Task: estimate the r2SCAN ΔSCF result for a-InGaZnO (In:Ga:Zn = 2:1:2) (quenched sample no. 6, free of defects) (remark: such values missed their lab check; a learned potential made the glass).
Answer: avg. O 1s − In 3d BE separation shift (sample minus In2O3 crystal) 0.08 eV, avg. O 1s − Ga 2p BE separation shift (sample minus β-Ga2O3 crystal) -0.33 eV and avg. O 1s − Zn 2p BE separation shift (sample minus ZnO crystal) -0.32 eV